{"formula": "HfZrO4", "sg": "Pc", "case": "Al on Zr's site next to interstitial H, polar orthorhombic phase, Hf and Zr in alternate (001) planes, charge -1, spin 1/2, about C1 symmetry, nucleus: Hf with 7 O at 2.06 to 2.24 Å, 3.45 Å from the atom with the most spin", "xc": "DD-PBE0 on HSE06 geometries", "remark": "hardly checked against measurements for such a metal; this charge is never the stable one; the isotropic part lacks core polarization", "isotropic ¹⁷⁷Hf hyperfine coupling a [MHz]": 29.5, "axial ¹⁷⁷Hf hyperfine coupling b (A∥ = a + 2b) [MHz]": -0.76}
{"formula": "theta-Al2O3", "sg": "C2/m", "case": "Hf on Al's site next to interstitial H, charge -1, spin 1/2, on the Al site with 6 O at a mean 1.93 Å, about Cs symmetry, nucleus: Hf with 1 H at 1.96 Å and 6 O at 2.03 to 2.30 Å, part of the defect and with the most spin", "xc": "r2SCAN on HSE06 geometries", "remark": "hardly checked against measurements for such a metal; the orbital term is left out, and may be large; the isotropic part lacks core polarization", "isotropic ¹⁷⁷Hf hyperfine coupling a [MHz]": 98.5, "axial ¹⁷⁷Hf hyperfine coupling b (A∥ = a + 2b) [MHz]": -10.9}
{"formula": "baddeleyite-type HfO₂", "case": "Ta_Hf–La_Hf, charge +1, spin 1/2, about C1 symmetry, nucleus: Hf with 7 O at 2.00 to 2.42 Å, 2.09 Å from the atom with the most spin", "xc": "HSE06 hybrid DFT", "remark": "the isotropic part lacks core polarization", "isotropic ¹⁷⁷Hf hyperfine coupling a [MHz]": -24.9, "axial ¹⁷⁷Hf hyperfine coupling b (A∥ = a + 2b) [MHz]": -1.03}
{"formula": "HfSiO₄", "sg": "I4₁/amd, #141", "case": "Si_Hf–B_Si, charge 0, spin 1/2, about C1 symmetry, nucleus: Hf with 8 O at 2.00 to 2.49 Å, 2.49 Å from the atom with the most spin", "xc": "r2SCAN on HSE06 geometries", "remark": "a lower, rearranged state exists; the isotropic part lacks core polarization", "isotropic ¹⁷⁷Hf hyperfine coupling a [MHz]": -12.6, "axial ¹⁷⁷Hf hyperfine coupling b (A∥ = a + 2b) [MHz]": -0.59}
{"formula": "baddeleyite (ZrO₂)", "case": "Hf_Zr–Al_Zr, charge 0, spin 1/2, about C1 symmetry, nucleus: Hf with 7 O at 2.04 to 2.27 Å, part of the defect, 5.68 Å from the atom with the most spin", "xc": "HSE06 hybrid DFT", "remark": "a lower, rearranged state exists; the isotropic part lacks core polarization", "isotropic ¹⁷⁷Hf hyperfine coupling a [MHz]": -0.04, "axial ¹⁷⁷Hf hyperfine coupling b (A∥ = a + 2b) [MHz]": 0.01}
{"formula": "2H-AlN", "case": "Zn_Al–Hf_Al, charge -1, spin 1/2, about Cs symmetry, nucleus: Hf with 5 N at 2.04 to 2.90 Å, part of the defect and with the most spin", "xc": "r2SCAN on HSE06 geometries", "remark": "hardly checked against measurements for such a metal; the orbital term is left out, and may be large; the isotropic part lacks core polarization", "isotropic ¹⁷⁷Hf hyperfine coupling a [MHz]": 98.1, "axial ¹⁷⁷Hf hyperfine coupling b (A∥ = a + 2b) [MHz]": 22.8}